Computed values

With mBJ, we obtain for P2 Sr2 Zn1 (I4/mmm, No. 139) a m<sub>h</sub>* (harmonic average over directions) of 0.505 m_0.

Calculations on alpha-CsHF<sub>2</sub> with PBEsol yield a m<sub>h</sub>* (harmonic average over directions) of 2.564 m_0, a Hill-averaged shear modulus G<sub>H</sub> of 8.36 GPa, a VRH Young's modulus of 22.25 GPa, a C<sub>11</sub> of 30.95 GPa, a C<sub>12</sub> of 19.25 GPa and a C<sub>13</sub> of 14.03 GPa.

With PW91, we obtain for ordered Mg<sub>0.5</sub>Zn<sub>0.5</sub>O (P-4m2, No. 115) (biaxially strained by +0.8% in the (100) plane) a m<sub>h</sub>* (harmonic average over directions) of 0.774 m_0, an energy relative to the unstrained structure of 1.041 meV atom⁻¹ and an average in-plane stress (σ<sub>xx</sub> + σ<sub>yy</sub>)/2 (tensile > 0) of 1.616 GPa.

Calculations on B1 Lu1 Se3 (R-3c, No. 167) with PBEsol yield a m<sub>h</sub>* (harmonic average over directions) of 0.446 m_0, a Hill-averaged shear modulus G<sub>H</sub> of 24.28 GPa, a VRH Young's modulus of 64.25 GPa, a C<sub>11</sub> of 111.5 GPa and a C<sub>12</sub> of 54.85 GPa.